DFT results

| Compound | System | Theory | Remark | min. Ga-O bond distance [angstrom] | Longest Ga–O bond length [angstrom] | Gallium–nitrogen bond distance to the adsorbate [angstrom] |
|---|---|---|---|---|---|---|
| adsorbate-free β-Ga2O3(010) | surface Ga atom (bonded to 3 O, and to N of the adsorbate; 0.1 Å below the adsorbate-free surface's top heavy atom) beside intact adsorbed pyridine, coverage 0.73 per nm² | r2SCAN+rVV10 | the surface is metastable, as it has a lower form | 1.76 | 1.87 | 2.02 |